First-principles data

tetragonal BeFe2Si in I4/mmm by r²SCAN -> ΔEf -0.17 eV per atom
tetragonal Fe4Ru2Sb3Sc2Zr in I4/mmm by PBEsol -> site magnetic moment (max.) 0.58 μB, spontaneous magnetization 0.00 T, absolute spin polarisation at the Fermi level 0.00 %, energy by which FM order is favored over the best competing order -10 meV per magnetic atom
Sb4Te3 in R-3m, start: HSE06 by G₀W₀@HSE06 with spin-orbit coupling -> G₀W₀ margin of the topological class 0.75 eV, E_inv (G0W0, negative for inverted bands) -0.75 eV, lasting inversion energy from one-shot GW -0.75 eV
trigonal CdMgSi in P3 by r²SCAN -> atomic volume 21.2 Å3/atom